{"formula": "Ca3AlP3", "sg": "P21/c", "xc": "r²SCAN", "average volume of calcium atoms by Bader partitioning [Å3]": 14.4, "average volume of aluminum atoms by Bader partitioning [Å3]": 6.0, "average volume of phosphorus atoms by Bader partitioning [Å3]": 38.0}
{"formula": "Na7Fe3O8", "sg": "P-1", "xc": "r²SCAN+U", "average volume of sodium atoms by Bader partitioning [Å3]": 8.9, "average volume of iron atoms by Bader partitioning [Å3]": 10.2, "average volume of oxygen atoms by Bader partitioning [Å3]": 18.6}
{"formula": "CH3O7PrS", "sg": "P43", "xc": "r²SCAN+rVV10", "average volume of praseodymium atoms by Bader partitioning [Å3]": 16.5, "average volume of hydrogen atoms by Bader partitioning [Å3]": 2.9, "average volume of carbon atoms by Bader partitioning [Å3]": 6.3, "average volume of sulfur atoms by Bader partitioning [Å3]": 3.3, "average volume of oxygen atoms by Bader partitioning [Å3]": 14.8}
{"formula": "Nb2Co2AlBi", "sg": "I-42d", "xc": "r²SCAN", "average volume of niobium atoms by Bader partitioning [Å3]": 15.9, "average volume of cobalt atoms by Bader partitioning [Å3]": 19.1, "average volume of aluminum atoms by Bader partitioning [Å3]": 8.3, "average volume of bismuth atoms by Bader partitioning [Å3]": 24.1}
{"formula": "SrCaPd2As2", "sg": "P-3m1", "xc": "r²SCAN", "average volume of strontium atoms by Bader partitioning [Å3]": 19.1, "average volume of calcium atoms by Bader partitioning [Å3]": 14.0, "average volume of palladium atoms by Bader partitioning [Å3]": 24.3, "average volume of arsenic atoms by Bader partitioning [Å3]": 26.9}
{"formula": "Cr3NiB3", "sg": "Cmcm", "xc": "r²SCAN", "average volume of chromium atoms by Bader partitioning [Å3]": 8.9, "average volume of nickel atoms by Bader partitioning [Å3]": 10.2, "average volume of boron atoms by Bader partitioning [Å3]": 8.1}
{"formula": "MgV4O4(PO4)4", "sg": "P-1", "xc": "r²SCAN+U", "average volume of magnesium atoms by Bader partitioning [Å3]": 4.5, "average volume of vanadium atoms by Bader partitioning [Å3]": 6.6, "average volume of phosphorus atoms by Bader partitioning [Å3]": 2.7, "average volume of oxygen atoms by Bader partitioning [Å3]": 14.2}
{"formula": "K2SmP2S7", "sg": "C2", "xc": "r²SCAN+rVV10", "average volume of potassium atoms by Bader partitioning [Å3]": 21.6, "average volume of samarium atoms by Bader partitioning [Å3]": 17.8, "average volume of phosphorus atoms by Bader partitioning [Å3]": 10.2, "average volume of sulfur atoms by Bader partitioning [Å3]": 31.3}